DFT results

SiIn (F-43m); PET-OMAD-S (machine-learned potential); energy relative to the I-4m2 structure 133.2 meV/atom